Computed values

| Formula | Space group | Method | Remark | Highest Γ-point phonon frequency [cm-1] | measured |
|---|---|---|---|---|---|
| CuZn<sub>2</sub>Al intermetallic | Pmm2 | DFT-PBEsol | without LO-TO splitting | 290 | - |
| YNi<sub>2</sub>In<sub>4</sub> intermetallic | I4/mmm | DFT-HSE06 | without LO-TO splitting | 206 | - |
| ferroelectric orthorhombic hafnia | - | PBEsol0 | without LO-TO splitting | 757 | HfO2 (monoclinic, P21/c): highest zone-centre phonon = 774 cm⁻¹ (highest Raman-active mode, Raman spectroscopy) |
| scandium aluminate | R32 | DFT-PBEsol | without LO-TO splitting | 673 | - |